Simulation summary

monoclinic Ca2 Li4 Mg1 N6 Si2 (C2/m), temperature: 300, mass of: Si, mass: 72.6 by Boltzmann equation in r2SCAN, with Si's mass set to 72.6 -> average lattice thermal conductivity at room temperature (BTE, r2SCAN) with the atomic mass of one element changed 8.24 W/(m·K), largest eigenvalue of κ_lat (r2SCAN, phonon BTE, T = 300 K, one element's mass altered) 11.21 W/(m·K), κ_lat along the lowest-conductivity axis (T = 300 K, BTE, r²SCAN, mass of one atomic species changed) 5.93 W/(m·K), ratio of κph along the most conductive direction to that along the least conductive at room temperature with one element assigned a different mass (Boltzmann transport, r²SCAN meta-GGA) 1.89, κ_lat (avg., isotopically pure, 300 K, r2SCAN-BTE, mass of one element modified) 8.36 W/(m·K), mean fractional linewidth ⟨Γ/ω⟩ at room temperature from the phonon BTE (r2SCAN, one element assigned a different mass) 2.20 %
sulvanite copper niobium sulfide (P-43m), temperature: 300, mass of: Nb, mass: 180.9 by Boltzmann equation in r2SCAN, with Nb's mass set to 180.9 -> average lattice thermal conductivity at room temperature (BTE, r2SCAN) with the atomic mass of one element changed 4.92 W/(m·K), largest eigenvalue of κ_lat (r2SCAN, phonon BTE, T = 300 K, one element's mass altered) 4.92 W/(m·K), κ_lat along the lowest-conductivity axis (T = 300 K, BTE, r²SCAN, mass of one atomic species changed) 4.92 W/(m·K), ratio of κph along the most conductive direction to that along the least conductive at room temperature with one element assigned a different mass (Boltzmann transport, r²SCAN meta-GGA) 1.00, κ_lat (avg., isotopically pure, 300 K, r2SCAN-BTE, mass of one element modified) 4.96 W/(m·K), mean fractional linewidth ⟨Γ/ω⟩ at room temperature from the phonon BTE (r2SCAN, one element assigned a different mass) 2.33 %
GdBiTe (P4/nmm), temperature: 300, grain: 50, mass of: Te, mass: 16.0 by Boltzmann equation in r2SCAN, with Te's mass set to 16 (remark: without scattering by electrons or spins; metallic, and in good metals electrons carry most of the heat; the lattice part leaves out scattering by electrons, so may be too high) -> average lattice thermal conductivity at room temperature (BTE, r2SCAN) with the atomic mass of one element changed 4.38 W/(m·K), largest eigenvalue of κ_lat (r2SCAN, phonon BTE, T = 300 K, one element's mass altered) 5.85 W/(m·K), κ_lat along the lowest-conductivity axis (T = 300 K, BTE, r²SCAN, mass of one atomic species changed) 1.44 W/(m·K), ratio of κph along the most conductive direction to that along the least conductive at room temperature with one element assigned a different mass (Boltzmann transport, r²SCAN meta-GGA) 4.07, κ_lat (avg., isotopically pure, 300 K, r2SCAN-BTE, mass of one element modified) 4.42 W/(m·K), κph,a (300 K, r2SCAN BTE, modified mass for one atomic species) 5.85 W/(m·K)
tetragonal cadmium indium selenide (I-42m), temperature: 300, mass of: In, mass: 69.7 by Boltzmann equation in r2SCAN+rVV10, with In's mass set to 69.7 -> average lattice thermal conductivity at room temperature (BTE, r2SCAN) with the atomic mass of one element changed 4.30 W/(m·K), largest eigenvalue of κ_lat (r2SCAN, phonon BTE, T = 300 K, one element's mass altered) 4.80 W/(m·K), κ_lat along the lowest-conductivity axis (T = 300 K, BTE, r²SCAN, mass of one atomic species changed) 3.29 W/(m·K), ratio of κph along the most conductive direction to that along the least conductive at room temperature with one element assigned a different mass (Boltzmann transport, r²SCAN meta-GGA) 1.46, κ_lat (avg., isotopically pure, 300 K, r2SCAN-BTE, mass of one element modified) 4.37 W/(m·K), mean fractional linewidth ⟨Γ/ω⟩ at room temperature from the phonon BTE (r2SCAN, one element assigned a different mass) 1.18 %
HgCd4S5 (R3m), temperature: 300, mass of: Hg, mass: 112.4 by Boltzmann equation in r2SCAN, with Hg's mass set to 112.4 -> average lattice thermal conductivity at room temperature (BTE, r2SCAN) with the atomic mass of one element changed 3.17 W/(m·K), largest eigenvalue of κ_lat (r2SCAN, phonon BTE, T = 300 K, one element's mass altered) 3.58 W/(m·K), κ_lat along the lowest-conductivity axis (T = 300 K, BTE, r²SCAN, mass of one atomic species changed) 2.34 W/(m·K), ratio of κph along the most conductive direction to that along the least conductive at room temperature with one element assigned a different mass (Boltzmann transport, r²SCAN meta-GGA) 1.53, κ_lat (avg., isotopically pure, 300 K, r2SCAN-BTE, mass of one element modified) 3.24 W/(m·K), mean fractional linewidth ⟨Γ/ω⟩ at room temperature from the phonon BTE (r2SCAN, one element assigned a different mass) 2.56 %
tetragonal Ba1 Hf1 N2 (P4/nmm), temperature: 300, mass of: Ba, mass: 40.0 by Boltzmann equation in r2SCAN, with Ba's mass set to 40 -> average lattice thermal conductivity at room temperature (BTE, r2SCAN) with the atomic mass of one element changed 7.98 W/(m·K), largest eigenvalue of κ_lat (r2SCAN, phonon BTE, T = 300 K, one element's mass altered) 9.89 W/(m·K), κ_lat along the lowest-conductivity axis (T = 300 K, BTE, r²SCAN, mass of one atomic species changed) 4.15 W/(m·K), ratio of κph along the most conductive direction to that along the least conductive at room temperature with one element assigned a different mass (Boltzmann transport, r²SCAN meta-GGA) 2.38, κ_lat (avg., isotopically pure, 300 K, r2SCAN-BTE, mass of one element modified) 8.01 W/(m·K), mean fractional linewidth ⟨Γ/ω⟩ at room temperature from the phonon BTE (r2SCAN, one element assigned a different mass) 1.99 %
monoclinic B2 O5 Th1 (C2/c), temperature: 300, mass of: Th, mass: 40.0 by Boltzmann equation in r2SCAN, with Th's mass set to 40 -> average lattice thermal conductivity at room temperature (BTE, r2SCAN) with the atomic mass of one element changed 2.39 W/(m·K), largest eigenvalue of κ_lat (r2SCAN, phonon BTE, T = 300 K, one element's mass altered) 2.97 W/(m·K), κ_lat along the lowest-conductivity axis (T = 300 K, BTE, r²SCAN, mass of one atomic species changed) 1.96 W/(m·K), ratio of κph along the most conductive direction to that along the least conductive at room temperature with one element assigned a different mass (Boltzmann transport, r²SCAN meta-GGA) 1.51, κ_lat (avg., isotopically pure, 300 K, r2SCAN-BTE, mass of one element modified) 2.40 W/(m·K), mean fractional linewidth ⟨Γ/ω⟩ at room temperature from the phonon BTE (r2SCAN, one element assigned a different mass) 5.86 %
monazite-type bismuth phosphate, temperature: 300, mass of: Bi, mass: 138.9 by Boltzmann equation in r2SCAN, with Bi's mass set to 138.9 -> average lattice thermal conductivity at room temperature (BTE, r2SCAN) with the atomic mass of one element changed 1.52 W/(m·K), largest eigenvalue of κ_lat (r2SCAN, phonon BTE, T = 300 K, one element's mass altered) 1.86 W/(m·K), κ_lat along the lowest-conductivity axis (T = 300 K, BTE, r²SCAN, mass of one atomic species changed) 1.30 W/(m·K), ratio of κph along the most conductive direction to that along the least conductive at room temperature with one element assigned a different mass (Boltzmann transport, r²SCAN meta-GGA) 1.43, κ_lat (avg., isotopically pure, 300 K, r2SCAN-BTE, mass of one element modified) 1.53 W/(m·K), mean fractional linewidth ⟨Γ/ω⟩ at room temperature from the phonon BTE (r2SCAN, one element assigned a different mass) 4.61 %
hexagonal B1 O3 P1 Sr3 (P63/mmc), temperature: 300, mass of: P, mass: 74.9 by Boltzmann equation in r2SCAN, with P's mass set to 74.9 -> average lattice thermal conductivity at room temperature (BTE, r2SCAN) with the atomic mass of one element changed 2.71 W/(m·K), largest eigenvalue of κ_lat (r2SCAN, phonon BTE, T = 300 K, one element's mass altered) 2.79 W/(m·K), κ_lat along the lowest-conductivity axis (T = 300 K, BTE, r²SCAN, mass of one atomic species changed) 2.56 W/(m·K), ratio of κph along the most conductive direction to that along the least conductive at room temperature with one element assigned a different mass (Boltzmann transport, r²SCAN meta-GGA) 1.09, κ_lat (avg., isotopically pure, 300 K, r2SCAN-BTE, mass of one element modified) 2.77 W/(m·K), mean fractional linewidth ⟨Γ/ω⟩ at room temperature from the phonon BTE (r2SCAN, one element assigned a different mass) 2.20 %
chalcopyrite silver aluminum telluride, temperature: 300, grain: 50, mass of: Al, mass: 92.3 by Boltzmann equation in r2SCAN, with Al's mass set to 92.3 -> average lattice thermal conductivity at room temperature (BTE, r2SCAN) with the atomic mass of one element changed 1.85 W/(m·K), largest eigenvalue of κ_lat (r2SCAN, phonon BTE, T = 300 K, one element's mass altered) 1.87 W/(m·K), κ_lat along the lowest-conductivity axis (T = 300 K, BTE, r²SCAN, mass of one atomic species changed) 1.85 W/(m·K), ratio of κph along the most conductive direction to that along the least conductive at room temperature with one element assigned a different mass (Boltzmann transport, r²SCAN meta-GGA) 1.01, κ_lat (avg., isotopically pure, 300 K, r2SCAN-BTE, mass of one element modified) 1.86 W/(m·K), mean fractional linewidth ⟨Γ/ω⟩ at room temperature from the phonon BTE (r2SCAN, one element assigned a different mass) 3.05 %
kyawthuite (bismuth antimonate), temperature: 300, mass of: Bi, mass: 121.8 by Boltzmann equation in r2SCAN, with Bi's mass set to 121.8 -> average lattice thermal conductivity at room temperature (BTE, r2SCAN) with the atomic mass of one element changed 8.60 W/(m·K), largest eigenvalue of κ_lat (r2SCAN, phonon BTE, T = 300 K, one element's mass altered) 11.64 W/(m·K), κ_lat along the lowest-conductivity axis (T = 300 K, BTE, r²SCAN, mass of one atomic species changed) 6.45 W/(m·K), ratio of κph along the most conductive direction to that along the least conductive at room temperature with one element assigned a different mass (Boltzmann transport, r²SCAN meta-GGA) 1.80, κ_lat (avg., isotopically pure, 300 K, r2SCAN-BTE, mass of one element modified) 8.61 W/(m·K), mean fractional linewidth ⟨Γ/ω⟩ at room temperature from the phonon BTE (r2SCAN, one element assigned a different mass) 1.42 %
monoclinic S1 Se2 Zn3 (Cc), temperature: 300, grain: 20, mass of: Zn, mass: 24.3 by Boltzmann equation in r2SCAN+rVV10, with Zn's mass set to 24.3 -> average lattice thermal conductivity at room temperature (BTE, r2SCAN) with the atomic mass of one element changed 18.30 W/(m·K), largest eigenvalue of κ_lat (r2SCAN, phonon BTE, T = 300 K, one element's mass altered) 19.52 W/(m·K), κ_lat along the lowest-conductivity axis (T = 300 K, BTE, r²SCAN, mass of one atomic species changed) 16.85 W/(m·K), ratio of κph along the most conductive direction to that along the least conductive at room temperature with one element assigned a different mass (Boltzmann transport, r²SCAN meta-GGA) 1.16, κ_lat (avg., isotopically pure, 300 K, r2SCAN-BTE, mass of one element modified) 19.07 W/(m·K), mean fractional linewidth ⟨Γ/ω⟩ at room temperature from the phonon BTE (r2SCAN, one element assigned a different mass) 0.84 %